Computed values

Ga3BN2P2 in P3m1, at 9 GPa; r²SCAN; density of states within about 0.2 eV of the Fermi level: 0.080 states/eV per atom
tetragonal MgSc2Rh in P4/mmm; WC (remark: doubtful); density of states within about 0.2 eV of the Fermi level: 0.831 states/eV per atom; mean Fermi velocity: 2.768 10⁵ m/s
MoIr8 in I4/mmm; GGA-PBEsol; density of states within about 0.2 eV of the Fermi level: 0.781 states/eV per atom; shear modulus (Hill average): 237.4 GPa; Young's modulus (Hill average): 588.5 GPa; elastic constant C11: 716.2 GPa; elastic constant C12: 152.4 GPa; elastic constant C13: 257.5 GPa
Mg2Zr2Mn in I4/mmm; vdW-DF; density of states within about 0.2 eV of the Fermi level: 0.764 states/eV per atom